Simulation summary

- amorphous In-Ga-Zn oxide (In:Ga:Zn = 2:3:1), O atom (neighbours Ga at 1.88 Å (which has 5 O), Zn at 1.90 Å (4 O), In at 2.27 Å (5 O), Zn at 2.28 Å (5 O)), defect-free, quenched sample 1, 1 eV broadening, energy scale calibrated to ZnO's measured peak: r2SCAN with half a core hole (remark: such values missed their lab check; a learned potential made the glass) E_onset (O K-edge, σ = 0.25 Mb) 531.73 eV, intensity-weighted mean energy of the O K-edge absorption (528–548 eV) 538.74 eV, 1st peak energy in O K-XANES (of 3 peaks) 534.9 eV, O K-edge absorption peak energy (2nd of 3 peaks) 536.9 eV, energy of the 3rd of 3 absorption maxima at the oxygen K edge 540.9 eV
- MoCl2I3 + HI → MoClI4 + HCl (gas-phase protonolysis): ωB97M-V//ωB97X-D3(BJ) κ_Eck at 100 °C for the highest-lying TS 1.2, κ_Eck at 200 °C for the highest-lying TS 1.1, κ_Eck at 300 °C for the highest-lying TS 1.1, κ_Eck at 400 °C for the highest-lying TS 1.1
- gas-phase ion-pair dissociation e⁻ + Nb(CF3)Cl4 → Nb(CF3)Cl3⁺ (rearranged) + Cl⁻ + e⁻: r2SCAN-D4//ωB97X-D3(BJ) (remark: not checked against measurements) thermodynamic energy threshold E_thr at 0 K 7.62 eV
- monoclinic zirconium dioxide, Ga–Ga complex (Ga_Zr–Ga_Zr), energetically preferred configuration in each charge state: DD-r2SCAN (remark: not checked against measurements) relaxation volume of the defect with charge 0 -1.0 Å3, formation energy sensitivity to equibiaxial tensile strain in the (001) plane for the defect with charge 0, ∂E_form/∂ε 195 meV/%, strain coefficient of the formation energy for uniaxial stress along [100], tension positive, charge state q = 0 36 meV/%